Simulation summary

DFT-r2SCAN gives Mn2FeGa2Al [No. 129] a volume of 14 Å³ per atom.